Simulation summary

Q: What does HSE06 give for B19 PtNb (under +5.4% shear between [010] and [001])?
A: The lowest optical-branch frequency at the BZ center (negative for an imaginary mode) is 85.87 cm-1.

Task: estimate the LDA result for tetragonal Ga₄AsBi₃ (I4̄2m).
Answer: lowest optical-branch frequency at the BZ center (negative for an imaginary mode) 39.71 cm-1

Task: estimate the r²SCAN+rVV10 result for trigonal MoZrSe₃Te (P3m1) (under +1.5% shear between [11̄00] and [0001]).
Answer: lowest optical-branch frequency at the BZ center (negative for an imaginary mode) 20.75 cm-1

Q: What does HSE06+D3 give for rhombohedral indium(II) selenide (under +3.38% shear between [11̄00] and [112̄0])?
A: The lowest optical-branch frequency at the BZ center (negative for an imaginary mode) is 39.68 cm-1.